Calculated properties

Crystal & Space group & System & Theory & Remark & Isotropic ⁶⁹Ga hyperfine coupling a [MHz] & Axial ⁶⁹Ga hyperfine coupling b (A∥ = a + 2b) [MHz] \\
\hline
wurtzite GaN & P63mc & Li on Ga's site next to Sn on Ga's site, charge 0, spin 1/2, about C1 symmetry, nucleus: Ga with 4 N at 1.92 to 1.95 Å, 1.95 Å from the atom with the most spin & HSE06 hybrid DFT & the isotropic part lacks core polarization & -93.9 & 2.58 \\
monoclinic Ga$_{2}$O$_{3}$ & - & Cl$_\text{O}$-N$_\text{O}$ associate, charge +1, spin 1/2, on the O site with 3 Ga at a mean 1.91 Å and the O site with 3 Ga at a mean 1.87 Å, about C1 symmetry, nucleus: Ga with 1 N at 1.93 Å, 4 O at 1.93 to 2.12 Å and 1 Cl at 2.41 Å, 1.93 Å from the atom with the most spin & r2SCAN on HSE06 geometries & the isotropic part lacks core polarization; in a test radical the isotropic part was over 25% off the all-electron value & -132 & 2.12 \\